BaCO3 (space group R3m) (-1% biaxial strain in the (0001) plane) was studied in HSE06 hybrid DFT, where its lattice constant a equals 5.282 Å, its lattice constant c equals 9.437 Å, its density equals 4.311 g/cm³, its mean distance to the nearest neighbour equals 1.575 Å, its shortest distance from Ba to its first shell of neighbours equals 2.732 Å and its longest distance from Ba to its first shell of neighbours equals 2.856 Å. In the lab, unstrained BaCO3 (Pnma) shows a density of 4.3 g/cm³ (synthetic).
LaCoNiP2 (space group I-4m2) (under biaxial strain of +1% in the (001) plane) was studied in PET-OMat-S (machine-learned potential), where its energy relative to the unstrained cell equals 1.037 meV/atom and its mean in-plane stress, positive in tension equals 0.106 GPa.
Within EV93, SbAsN6 (space group R3) (+1.5% uniaxial strain along [11-20], other dimensions held) is found to have a calculated band gap of 0.8 eV.
CaH2 (space group Fm-3m) was studied in DFT (PBEsol), where its elastic Debye temperature equals 597.3 K.